Computed values

We ran HSE on MoScB4 (Pbam) and found that its calculated least direct gap is 0.61 eV and its calculated band gap with spin-orbit coupling is 0.45 eV.
We ran HSE on VBi9O16 (P-4) and found that its calculated least direct gap is 3.46 eV and its calculated band gap with spin-orbit coupling is 2.96 eV.
We ran r²SCAN+rVV10 on AgS2 (Pa-3) and found that its shear modulus is 23 GPa and its Young's modulus is 62 GPa.
We ran r²SCAN+D4 on monoclinic TaTe2 (C2/m) and found that its net magnetic moment is 0.0 μB/atom.
We ran Slack's formula on r²SCAN's elastic constants on Zr6GeTa2O18 (C2/c) and found that its lattice thermal conductivity at 300 K by Slack's formula is 3.2 W/(m K).
We ran the study of doping limits (r²SCAN+rVV10, against HSE06's band edges) on CuPSe2 (Pbcn) and found that its p-type doping limit above the valence-band top is -1.18 eV and its n-type doping limit below the conduction-band bottom is 0.31 eV.
We ran r²SCAN on La5Ge4 (Pnma) and found that its shear modulus is 27 GPa and its Young's modulus is 70 GPa.
We ran r²SCAN on AgInSiS4 (I-4) and found that its volume is 24 Å³/atom.
When Bi2MgO6 (P321) is calculated with r²SCAN, the density is 7.77 g/cm³, the energy above competing phases is 64 meV/atom and the cohesive energy is 3.93 eV/atom.
When SnS2 (R-3m) is calculated with r²SCAN+rVV10, the shear modulus is 22 GPa and the Young's modulus is 55 GPa.
When Ta2TeO8 (P2_1/c) is calculated with r²SCAN, the density is 7.88 g/cm³, the energy above competing phases is 1 meV/atom and the cohesive energy is 6.02 eV/atom.
When VBa3Se5 (I4/mcm) is calculated with r²SCAN+rVV10, the net magnetic moment is 0.0 μB/atom.
When PtCa2Si (Cmcm) (elements: metals) is calculated with r²SCAN, the energy of the cheapest swap of two unlike atoms is 0.92 eV.
We ran HSE on TaCaSiO4N (C2/c) and found that its calculated band gap is 3.0 eV.
We ran r²SCAN+rVV10 on HfAg2Cl6 (P-31m) and found that its bulk modulus is 46 GPa.
When GaSiTe (P-3m1) is calculated with the study of doping limits (r²SCAN+rVV10, against HSE06's band edges), the n-type doping limit below the conduction-band bottom is 0.03 eV and the p-type doping limit above the valence-band top is -0.81 eV.
When NbS2I2 (C2/m) is calculated with HSE, the calculated least direct gap is 2.34 eV.
When Ir2SnTe2S (P2_1/c) is calculated with r²SCAN+rVV10, the volume is 21 Å³/atom.
We ran r²SCAN+rVV10 on In13CmSe21 (P1) and found that its volume is 27 Å³/atom.
We ran GGA-PBEsol on Cu2MgSi2 (I4/mmm) and found that its bulk modulus is 109 GPa.
We ran r²SCAN on Cu6Ni8Co (P-3m1) and found that its shear modulus is 83 GPa and its Young's modulus is 219 GPa.
We ran r²SCAN+rVV10 on Al2BeLi2Cs2As4 (Ibam) and found that its volume is 24 Å³/atom.
We ran r²SCAN on GdLiH2O (Pnma) and found that its formation energy is -1.5 eV/atom.
When the (103) surface of InGaAl2Sb4 (I-42m) is calculated with r²SCAN+rVV10, the surface energy is 0.8 J/m2.
We ran band alignment (HSE06, as a correction to r²SCAN+U) on a (010) slab of HfNiLa2O6 (P2_1/c) (against: GaAs) (remark: about 1.1 eV less on a face of like energy) and found that its barrier for holes from GaAs by HSE06 is 1.23 eV and its limiting barrier from GaAs by HSE06 at the most stable face is 1.23 eV.
We ran HSE on LiSbP2O8 (C2/m) and found that its calculated band gap is 4.7 eV.
When a neutral S monovacancy in AlCa3LiAs2S2 (P2_1/c) (S-rich growth conditions) is calculated with r²SCAN+rVV10, the formation energy is 5.4 eV.
When a (11-21) slab of Ru3LaB2 (P6/mmm) is calculated with r²SCAN, the work function is 3.4 eV.
When Pd21PtGe8Te6 (Cm) is calculated with r²SCAN, the formation energy is -0.4 eV/atom.
When Zr8Ga3Ge11BiTe (Amm2) is calculated with r²SCAN, the bulk modulus is 109 GPa.
When ZrTmNaSe4 (P2/c) is calculated with HSE (remark: 4f levels left out), the calculated least direct gap is 1.75 eV.
When ScKO2 (Pna2_1) is calculated with r²SCAN (remark: no self-trapped carrier was found), the electron self-trapping energy is 0.00 eV.